1. polar orthorhombic Hf0.5Zr0.5O2 whose cation sites are 6.25% Al and 6.25% Sc, with 3.12% of the O sites vacant to compensate, stress-free, one quasi-random Hf14Zr14Al2Sc2O62 cell: LDA (remark: not checked against measurements; a more distorted form of the stress-free polar phase is lower) lattice parameter a 5.154 Å, b-axis lattice constant 4.991 Å, lattice constant c 4.993 Å
2. gas-phase ion-pair formation e⁻ + IrMe(CO)4 → IrMe(CO)3⁻ + CO⁺ + e⁻: B2GP-PLYP-D3(BJ)//ωB97X-D3(BJ) (remark: not checked against measurements) thermochemical threshold at 0 K 13.77 eV
3. TiC (titanium(IV) carbide) in Fm-3m, point defect Mg_Ti: r2SCAN Bader charge on Mg 1.69 e, magnetic moment on the Mg atom 0.0 μ_B, relaxation volume ΔV_rel 2.6 Å³, closest Mg-C contact 2.24 Å
4. low-density amorphous InGaZnO4 (mass density 5.53 g/cm³) containing an H_i defect, 168-atom sample no. 8, Fermi level at the conduction band minimum, against ½H2: r2SCAN (remark: a learned potential made the glass; not checked against measurements; includes a lasting rearrangement of the glass) defect formation energy at the lowest-energy site (q = -1, OH beside two trapped electrons) -0.06 eV
5. the gas-phase ligand exchange SiH3N(CH3)2 + AlH3 → SiH4 + AlH2(N(CH3)2): transition-state theory with Eckart tunneling on CCSD(T)//ωB97X-D3(BJ) (remark: not checked against measurements; overstated, as the saddle lies below the reactants) log10(k_∞/cm³ molecule⁻¹ s⁻¹) at 100 °C -9.5, log10(k_∞/cm³ molecule⁻¹ s⁻¹) at 200 °C -10.1, log10(k_∞/cm³ molecule⁻¹ s⁻¹) at 300 °C -10.8, log10(k_∞/cm³ molecule⁻¹ s⁻¹) at 400 °C -11.2
6. fragmentation of adsorbed SiH3OH into SiH3 and OH adspecies on Si-terminated t-WSi2(112): harmonic transition-state theory on optB88-vdW//rev-vdW-DF2 (remark: the same calculation in rev-vdW-DF2 missed its lab check on barriers) log₁₀ of the forward rate constant k_f (s⁻¹) at 200 °C 7.0, log₁₀ of the forward rate constant k_f (s⁻¹) at 300 °C 7.8, log₁₀ of the forward rate constant k_f (s⁻¹) at 400 °C 8.3, log10 of the site-normalized backward rate constant in s⁻¹ at unit coverages, 300 °C -1.6, log10 of the reaction probability per incident gas molecule at 300 °C -3.7
7. SiO2 on the polar planes of SiC (4H polytype, model 4), Si atom (bonded to 4 C at 1.78 to 1.92 Å; 1.8 Å from the defect's centre; 1.4 Å into the 4H-SiC from the interface at the C face (000-1) of 4H-SiC) at a C dangling bond (backed by three Si) (charge -1; 0.9 Å into the 4H-SiC from the interface at the C face (000-1) of 4H-SiC) in a stack: r2SCAN ΔSCF on HSE06 geometries (remark: atoms' shifts narrowly missed their lab check; one small model of the interface; the frozen core made Si's shifts 12% too large in test molecules) Si 2p core-level shift relative to the mean binding energy inside defect-free 4H-SiC -1.11 eV
8. MoOI4 adsorbed on the (110) facet of tetragonal-phase MoSi2 terminated by molybdenum and silicon: r2SCAN+rVV10//rev-vdW-DF2 (remark: the same calculation in rev-vdW-DF2 missed its lab check on binding energies) harmonic Gibbs free energy of adsorption at 10 Pa and 200 °C -5.26 eV, harmonic Gibbs free energy of adsorption at 10 Pa and 300 °C -4.95 eV, harmonic Gibbs free energy of adsorption at 10 Pa and 400 °C -4.64 eV
9. clean p(2×2) Si(100) with tilted (buckled) surface dimers and adsorbed OH, coverage 0.85 per nm², intact: ωB97M-V//r2SCAN+rVV10 (remark: the same calculation in r2SCAN+rVV10 missed its lab check) E_ads (negative for stable adsorption) -4.49 eV
10. gaseous NbS2⁺, singlet, cation of: niobium disulfide: ωB97X-D3(BJ) Nb–S interatomic distance (central atom to ligand) 2.082 Å, S–Nb–S valence angle 105 degrees
11. gaseous Mg(SMe)2⁻, doublet, anion of: bis(methanethiolato)magnesium: ωB97X-D3(BJ) smallest magnesium–sulfur internuclear separation (central atom to ligand) 2.381 Å, longest Mg(center)–S(ligand) distance 2.387 Å, S–Mg–S valence angle 112 degrees
12. CaIr3Si7 in R-3c, r2SCAN structure: LAK ballistic conductance per unit area across the (0001) plane 0.184 ×10¹⁵ S/m², ballistic conductance per unit area across the (10-10) plane 0.262 ×10¹⁵ S/m², ballistic conductance per unit area across the (11-20) plane 0.266 ×10¹⁵ S/m², ballistic conductance per unit area across the (10-11) plane 0.254 ×10¹⁵ S/m²
13. the gas-phase reaction ClF3 → ClF2 + F: ωB97M-V//PBE0-D3(BJ) (remark: not checked against measurements) bond strength as the dissociation enthalpy at T = 298 K 198.0 kJ/mol, reaction free energy at 298 K and 1 bar 156 kJ/mol, reaction free energy at 500 K and 1 bar 127 kJ/mol, reaction free energy at 700 K and 1 bar 98 kJ/mol
14. loss of H⁺ from the CH6N⁺ cation to give neutral CH5N in water, ligand, in any protonation state: methylamine: ωB97M-V/C-PCM//B3LYP-D4 with no outer waters and a literature proton hydration energy (remark: the same calculation in ωB97M-V/SMD missed its lab check) ionisation constant pKa at 25 °C 6.7
15. GaAs (gallium monoarsenide), point defect H_i, charge +1, C3v symmetry: HSE06 at r2SCAN's lattice length of the H–As bond at the defect center in a supercell of 64 lattice sites with single-k-point sampling 1.529 Å
16. dissociation of adsorbed CH2CH into adsorbed CH2C and H on Co(0001): optB88-vdW//rev-vdW-DF2 (remark: not checked against measurements) reaction energy with each species adsorbed separately -0.30 eV
17. amorphous oxide with a metal composition of In:Ga:Zn = 4:1:1, In atom (bonded to 5 O; to 6 O without the defect; 2.42 Å from the defect) at an O vacancy (charge 0; the missing O was bonded to 3 In and 1 Zn; nearest metals In at 1.7 Å, In at 2.1 Å, Zn at 2.3 Å, In at 2.4 Å and Zn at 3.3 Å): r2SCAN (remark: not checked against measurements; a learned potential made the glass; it may ionize in a larger cell; with the core hole its sign may differ) initial-state In 1s binding energy relative to the average for indium in the defect-free film 0.07 eV, In 1s binding energy shift in the initial-state approximation, relative to the same atom without the defect 0.25 eV
18. gas-phase ion-pair formation e⁻ + ZnEt2(py) → ZnEt(py)⁺ + C2H5⁻ + e⁻, py: pyridine: r2SCAN-D4//ωB97X-D3(BJ) (remark: not checked against measurements) thermochemical threshold at 0 K 7.65 eV
19. Mo(CO)6 adsorbed on bare cubic TaN(100), distorted, coverage 0.65 per nm², intact: rev-vdW-DF2 (remark: the thin slab distorts; the surface is metastable, as it has a lower form) shortest C-Ta bond length between adsorbate and surface 2.06 Å
20. gas-phase reaction CH3CH2SH + SiF(OSiH3)3 → HF + Si(OSiH3)3(SCH2CH3), second reactant: a molecular model of a fluoride; surface modeled: silica: ωB97M-V//ωB97X-D3(BJ) (remark: not checked against measurements) ΔH of reaction at 298 K 92.0 kJ/mol, Gibbs free energy change for the reaction at 100 °C and 1 bar 107.2 kJ/mol, Gibbs free energy change for the reaction at 200 °C and 1 bar 111.8 kJ/mol, Gibbs free energy change for the reaction at 300 °C and 1 bar 116.5 kJ/mol, Gibbs free energy change for the reaction at 400 °C and 1 bar 121.2 kJ/mol
21. gas-phase reaction [ZnH(OMe)]2 → 2 ZnH(OMe): a collision-limit estimate on r2SCAN-D4//PBE0-D3(BJ) (remark: not checked against measurements) upper-limit estimate of log10(k_∞ / s⁻¹) at T = 200 °C -1.0, upper-limit estimate of log10(k_∞ / s⁻¹) at T = 300 °C 2.2, upper-limit estimate of log10(k_∞ / s⁻¹) at T = 400 °C 4.4
22. amorphous In2O3, In atom (bonded to 5 O at 2.03 to 2.29 Å), defect-free, quenched sample 3: r2SCAN with semicore states (remark: such values missed their lab check, which had only other elements; a learned potential made the glass) ¹¹⁵In nuclear quadrupole coupling constant (C_Q) 218 MHz
23. mixed-dimer (2×4) reconstruction of otherwise bare InP(001), reaction C2H5* + H* → C2H6(g) (recombinative desorption) at the two atoms of one dimer (In-C2H5 and P-H), 2.77 nm² cell: r2SCAN+rVV10 (remark: the surface rearranged as it relaxed) q_B(reacting In, TS) 0.56 e, q_B(reacting P, TS) -0.79 e, q_B(reacting H, TS) 0.08 e, q_B(reacting C, TS) -0.32 e
24. reaction ScCp2Cl* → ScCpCl* + (Cp)* on Al/Sc-terminated Al3Sc(111): rev-vdW-DF2 (remark: this method puts whole depositions too far uphill) reaction energy with each species adsorbed separately -0.80 eV
25. tetragonal HfO2 (P42/nmc), clamped to the polar phase's (101) plane at 0% biaxial strain, in its own lowest orientation: HSE06 on r2SCAN+rVV10 geometries (remark: not checked against measurements) theoretical bandgap 6.36 eV
26. wurtzite AlN alloyed with Ca and Zr at 25% and 25% of the cation sites, respectively, stress-free, one quasi-random Al24Ca12Zr12N48 cell, uniform polarization reversal through the layered hexagonal structure: r2SCAN (remark: not checked against measurements) polarization reversal barrier 118.7 meV per formula unit, reaction energy of polarization switching, E_final − E_initial, without dopant rearrangement -6.1 meV per formula unit, ½ΔP on switching, c-axis component 93.0 μC/cm2
27. clean Ru(0001), full inhibitor layer of dichlorodimethylsilane (bound by SiMe2Cl2 → SiC2H5Cl2* + ½ H2), 1.57 nm² cell, 2.5 molecules per nm²: r2SCAN+rVV10 (remark: this method missed its lab check on layers' densities and losses; a denser layer of further products may form; a molecule has in effect broken) mean ΔE_rxn per molecule -0.97 eV, reaction energy for reinstating the most weakly bound molecule in the layer -0.75 eV
28. interstitial Na in amorphous Si3N4, charge +1, mean over cells: DD-PBE0 on r2SCAN geometries (remark: not checked against measurements; a learned potential made the glass; the guest binds to a flaw of the glass in some cells; a lower path may be missing) E_m for migration 10 Å away from the lowest-energy site 3.27 eV
29. gas-phase reaction ReI(CO)5 → ReI(CO)4 + CO: ωB97M-V//PBE0-D3(BJ) (remark: not checked against measurements) bond strength as the dissociation enthalpy at T = 298 K 134.0 kJ/mol, reaction free energy at 298 K and 1 bar 86 kJ/mol, reaction free energy at 500 K and 1 bar 52 kJ/mol, reaction free energy at 700 K and 1 bar 19 kJ/mol
30. the gas-phase ion-pair formation e⁻ + MgCl(NHtBu) → Mg(NHtBu)⁺ (rearranged) + Cl⁻ + e⁻: r2SCAN-D4//ωB97X-D3(BJ) (remark: not checked against measurements) thermochemical threshold at 0 K 7.90 eV
31. gaseous Co(CO)2(NO)(CNMe)⁻, doublet, anion of: dicarbonyl(methyl isocyanide)(nitrosyl)cobalt: ωB97X-D3(BJ) Co Hirshfeld charge -0.12 e, lowest net charge of one carbonyl ligand from Hirshfeld population analysis -0.24 e, highest net charge on an individual carbonyl ligand from Hirshfeld population analysis -0.22 e, Hirshfeld charge on the nitrosyl ligand -0.39 e, Hirshfeld charge on the methyl isocyanide ligand -0.03 e, Hirshfeld N_α − N_β for the Co atom -0.66
32. bare Cu(111), reaction Hf(NMe2)4 → C8H23HfN4* + H* (by C-H scission; Hf(NMe2)4 = tetrakis(dimethylamido)hafnium) at a full inhibitor layer of 1,2,4-triazole (bound by triazole → C2H2N3* + ½ H2; 5.4 per nm²), less one molecule per cell,, 1.48 nm² cell, gas at 10 Pa: transition-state theory on r2SCAN+rVV10 (remark: not checked against measurements; assumes that the H is carried off; the inhibitors move aside, over an unknown barrier; with estimated vibrations) log10(r_net / s⁻¹) per site at 150 °C, competing reactions neglected 4.1, log10(r_net / s⁻¹) per site at 250 °C, competing reactions neglected 3.7, log10(r_net / s⁻¹) per site at 350 °C, competing reactions neglected 2.5